Computed values

When an H atom (neighbours Ga at 1.63 Å (which has 3 O), In at 2.29 Å (4 O), In at 2.34 Å (5 O); nearest O at 2.64 and 2.65 Å) at an O vacancy holding one H (charge +1; as H on metal; the missing O was bonded to 2 In, 1 Ga and 1 Zn; nearest metals Ga at 1.8 Å, In at 2.2 Å, In at 2.3 Å, Zn at 2.4 Å and In at 3.6 Å) in amorphous InGaZnO4 (cooled at 270 K/ps) is calculated with r²SCAN (remark: such values missed their lab check, which had only other elements; a learned potential made the glass), the C_Q (e²qQ/h) of ²H is 0.058 MHz and the asymmetry parameter η of the electric field gradient tensor is 0.16.